Simulation summary

Crystal, Symmetry, Case, Method, Remark, Result
otherwise H-covered Si(110), -, "band of the Ge-Si stretch of SiH3 bonded to Ge (mixed with the motion of the slab's own bonds; one mode per cell) at the reacting site after the step SiH4(g) → SiH3* + H* (at two bonded surface atoms (bare Ge and bare Ge)), 1.3 nm² cell", r2SCAN+rVV10, the product may have lower forms, ω_harm 341 cm⁻¹; harmonic frequency ω of the deuterated analog (D for H) 329 cm⁻¹
β-Si3N4(0001) with 6.0 NH2/nm² and 6.0 NH/nm², -, "band of the rock of NH2 bonded to Si (3 modes per cell) at the reacting site before the step N-H* + Hf(OMe)4 → N-Hf(OMe)3* + MeOH, 1.5 nm² cell", r2SCAN+rVV10, "such values missed their lab check in r2SCAN+rVV10; less sure, as it couples to atoms that were held", intensity-weighted band center in the harmonic approximation 890 cm⁻¹; harmonic frequency ω of the deuterated analog (D for H) 717 cm⁻¹
alpha-quartz SiO2, No. 154, "Sn_{Si}-H_{i}, charge +1, C1 symmetry, local vibrational mode: the highest of 2, mainly a stretch of O-H", r²SCAN, "rough, as the stretch pulls hard on its neighbours", harmonic vibrational wavenumber 3316 cm⁻¹; ω_harm (defect H → D) 2417 cm⁻¹; harmonic frequency ω with an O atom 0.99 Å away from the defect's H labeled as ¹⁸O instead of ¹⁶O 3305 cm⁻¹
C, No. 227, "B_{i} center, charge +1, Cs but nearly C2v symmetry, local vibrational mode: the 2nd highest of 2", r²SCAN, the structure may be metastable in r2SCAN, harmonic vibrational wavenumber 1523 cm⁻¹; harmonic LVM frequency for ¹⁰B instead of ¹¹B at the defect B site 1556 cm⁻¹; harmonic wavenumber for ¹²C → ¹³C isotopic substitution at a site 1.44 Å from the B atom of the defect 1503 cm⁻¹
monoclinic HfO2, -, "C_{O}-Sc_{Hf}, charge +3, at a 3-fold site of O, C1 symmetry, local vibrational mode: the highest of 3, mainly a stretch of O-C", RPBE at r2SCAN's lattice, "its lab check passed, but had no case like this", harmonic vibrational wavenumber 1225 cm⁻¹
rutile GeO2, No. 136, "H_{i} center, charge +1, Cs symmetry, local vibrational mode: the highest of 4, mainly a stretch of O-H", RPBE at r2SCAN's lattice, "rough, as the stretch pulls hard on its neighbours", harmonic vibrational wavenumber 3129 cm⁻¹
hydroxylated bixbyite In2O3(111) slab carrying 3.4 bridge-bonded OH per nm², -, "band of the In-O stretch of OH bonded to Hf and In (mixed with the skeletal bend at Hf bonded to three Cl and two O; skeletal bend at OH bonded to three In; one mode per cell) at the reacting site after the step O-H* + HfCl4 → O-HfCl3* + HCl, 1.8 nm² cell", rev-vdW-DF2, "such values missed their lab check in r2SCAN+rVV10; noisy force constants; the product may have lower forms; less sure, as it couples to atoms that were held", ω_harm 376 cm⁻¹
OH-terminated α-Al2O3(0001) with 15.3 bridging OH nm⁻², -, "band of the O-H stretch of hydrogen-bonded OH bonded to two Al (one mode per cell) at the reacting site after the step O-H* + MoOCl4 → O-MoOCl3* + HCl, 1.4 nm² cell", rev-vdW-DF2, such values missed their lab check in r2SCAN+rVV10; the product may have lower forms, ω_harm 3574 cm⁻¹